When trigonal AuNi2Te6 (P-31m) is calculated with OFR2, the volume is 23.4 Å³ per atom.
We ran GGA-PBEsol on tetragonal V2CuLaO7Cl (P4/mmm) and found that its volume is 12.7 Å³ per atom.
When tetragonal AuNaC2 (P4/mmm) (+1% biaxial strain in the (001) plane) is calculated with r²SCAN, the volume is 18.4 Å³ per atom.
We ran AM05 on RbCuWO4 (I-4) (+3% biaxial strain in the (001) plane) and found that its volume is 20.1 Å³ per atom.
When monoclinic Ni2PdCoSi4 (Pm) (+1.5% biaxial strain in the (001) plane) is calculated with MS-B86bl, the volume is 12.7 Å³ per atom.
We ran GGA-PBEsol on ZrNiSi (P63mc) and found that its volume is 14.9 Å³ per atom.
When tetragonal CuRuW (I4mm) (+2% biaxial strain in the (110) plane) is calculated with MACE-MPA-0 (machine-learned potential), the volume is 14.1 Å³ per atom.
When rhombohedral Al5PAs4 (R-3m) (+1.2% uniaxial strain along [0001]) is calculated with PET-MAD-S 1.6 (machine-learned potential), the volume is 18.0 Å³ per atom.